DFT-PBEsol run on boundary diffusion of Ti in hcp Ru along the (10-11)[1-210] symmetric tilt boundary (remark: the same calculation in r2SCAN missed its lab check) finished: energy of substitutional Ti above the most favourable Ti configuration there = 0.00 eV, energy of the Ti–vacancy complex on Ru sites above the most stable Ti configuration there = 2.11 eV
DFT-PBEsol run on Ti diffusion in bulk bcc Mo (remark: the same calculation in r2SCAN missed its lab check) finished: energy of substitutional Ti above the most favourable Ti configuration there = 0.00 eV, energy of the Ti–vacancy complex on Mo sites above the most stable Ti configuration there = 2.99 eV